When an O atom (bonded to 2 In, 1 Ga and 1 Zn; to 1 In, 1 Ga and 1 Zn without the defect; 3.61 Å from the defect) at interstitial H (charge +1; as a hydroxyl; nearest metals Zn at 2.5 Å, Zn at 2.5 Å, In at 2.6 Å, In at 2.8 Å and In at 3.1 Å) in InGaZnO4 with an amorphous structure is calculated with r2SCAN meta-GGA (remark: such values missed their lab check; a learned potential made the glass; includes a lasting rearrangement of the glass), the ¹⁷O quadrupolar coupling constant C_Q is 2.65 MHz and the η (EFG) is 0.71.